DFT results

BiSc3O6 [R-3m] | r²SCAN+rVV10 | magnetic moment 0.00 μB per atom
MgNiO(BO3) [P21/c] | r²SCAN+U | magnetic moment 0.00 μB per atom